{"formula": "VBa3O6", "sg": "No. 36", "xc": "DFT (PBEsol)", "maximum site-projected spin moment [Bohr magnetons]": 0.493}
{"formula": "AuSr2Sb (110)", "sg": "No. 225", "case": "slab thickness = 8.2 Å", "xc": "HSE06 hybrid DFT", "specific surface energy [J/m^2]": 0.54}
{"formula": "Pd3Sn4", "sg": "R-3m", "case": "(10-11) surface, 11.0 Å film", "xc": "r2SCAN meta-GGA", "N(E) within ~0.2 eV of EF [states/eV per atom]": 0.409}
{"formula": "Au8Ge", "sg": "No. 139", "case": "neutral Ge on the Au site (GeAu) (next to 10 Au and 2 Ge), 27-atom supercell, Ge-rich conditions", "xc": "HSE06 hybrid DFT", "remark": "doubtful: it includes the strain energy of another functional's geometry", "defect formation energy [eV]": 0.52}
{"formula": "CuP4 (010)", "sg": "No. 14", "case": "slab thickness = 9.7 Å", "xc": "r2SCAN+D3(BJ)-ATM", "remark": "doubtful", "N(E) within ~0.2 eV of EF [states/eV per atom]": 0.329}
{"formula": "ZrNb2WS8", "sg": "Pmm2", "xc": "GFN1-xTB (tight binding)", "remark": "doubtful: it relaxed to a cell whose proportions differ from the given one's by over 8%", "computed bandgap energy [eV]": 0.00}
{"formula": "In2S3", "sg": "No. 167", "case": "In-site Y (YIn), substituted fraction x = 1/12", "xc": "PET-OMat-S (machine-learned potential)", "energy of substitution [eV]": -3.66}
{"formula": "ordered W0.5Mo0.5Ge2", "sg": "No. 123", "xc": "vdW-DF3-opt1", "N(E) within ~0.2 eV of EF [states/eV per atom]": 0.278}
{"formula": "W2InCuO8", "sg": "No. 3", "case": "neutral W interstitial (W_i), 24-atom host supercell, chemical potentials taken from the elemental phases", "xc": "HSE06 hybrid DFT", "remark": "doubtful", "defect formation energy [eV]": 4.05}
{"formula": "SnHfS2Te2", "sg": "No. 156", "case": "Te-site Bi (BiTe) (site 4 of 4), substituted fraction x = 1/12", "xc": "optB88-vdW", "remark": "doubtful: it includes the strain energy of another functional's geometry", "energy of substitution [eV]": 1.57}
{"formula": "Cu2AgPS4", "sg": "No. 31", "case": "S-site Sb (SbS) (site 1 of 3), substituted fraction x = 1/16", "xc": "HSE06 hybrid DFT", "remark": "doubtful: it includes the strain energy of another functional's geometry", "energy of substitution [eV]": 2.15}
{"formula": "V5Ge", "sg": "Cmmm", "xc": "r2SCAN-L", "remark": "doubtful: it includes the strain energy of another functional's geometry", "heat of formation [eV per atom]": -0.17}